Calculated properties

wurtzite magnesium selenide in P6₃mc, Pt substitutional on Mg (Pt_Mg), 1 in 24 by HSE06 => a 4.207 angstrom, lattice parameter c 6.858 angstrom, mean distance between the dopant and its 4 nearest neighbours 2.535 angstrom, atomic volume change ΔΩ/Ω0 -0.380 %
GaZn₇Ag₃Sr₃ in P1, close pair by r2SCAN => a 8.516 angstrom, cell length b 8.633 angstrom, lattice parameter c 8.976 angstrom, shortest Ga–Ga distance 2.624 angstrom